DFT results

Task: estimate the MACE-MPA-0 (machine-learned potential) result for Ti8AgAuIn6 (I4/mmm).
Answer: Voigt–Reuss–Hill shear modulus 46.84 GPa, isotropic Young's modulus in the Voigt–Reuss–Hill (VRH) scheme 121.3 GPa, second-order elastic constant C11 137.3 GPa, second-order elastic constant C12 73.49 GPa, second-order elastic constant C13 83.01 GPa and second-order elastic constant C33 132.4 GPa